formula & space group & method & remark & ΔE relative to the F$\bar{4}$3m configuration [meV atom⁻¹] \\
\hline
BaSrHgGe & P4$_{2}$/mmc & SevenNet-l3i5 (machine-learned potential) & - & 57.19 \\
MgScCuZn & P42/mmc & DFT (PBEsol) & doubtful & 75.22 \\
Sc$_{6}$AlGaO & P4/nmm & DFT-LDA & doubtful: it includes the strain energy of another functional's geometry & -0.126 \\
TaRuCoGa & P$\bar{4}$3m & SOGGA & doubtful: it includes the strain energy of another functional's geometry & -42.06 \\
ZrRuFeSn & P4/nmm & r2SCAN meta-GGA & - & -8.060 \\
RuFeCoGa & P$\bar{4}$2m & HSE03 & doubtful: it includes the strain energy of another functional's geometry & -20.50 \\
ThRhAs & P-42m & r2SCAN meta-GGA & - & 439.4 \\
MgZrRuRh & P$\bar{4}$3m & r2SCAN+rVV10 & doubtful: it includes the strain energy of another functional's geometry & 8.751 \\